Formula  Symmetry  Method  Average Pd-site bond length (13 nearest neighbors) [Å]
PdSn  P21/m, #11  DFT (PBEsol)  3.125